Calculated properties

C2H4 on an amorphous HfO2 film surface with [OH] = 6.7 nm⁻², adsorbed without dissociation, 0.84/nm²; ωB97M-V//r2SCAN+rVV10 (remark: not checked against measurements; one small patch, and a learned potential made the glass); adsorption energy, defined as E(adsorbate/surface) − E(surface) − E(free adsorbate) -0.55 eV
HCl* on Si-terminated tetragonal MoSi2(112) precovered with 7.3 Si*/nm², A = 1.24 nm²; RPBE//rev-vdW-DF2 (remark: the same calculation in rev-vdW-DF2 missed its lab check on clean surfaces; the search may have missed a lower arrangement of the layer); energy of adsorption (negative = exothermic) 0.06 eV; change in E_ads with respect to the pristine surface (positive = less strongly bound) 0.05 eV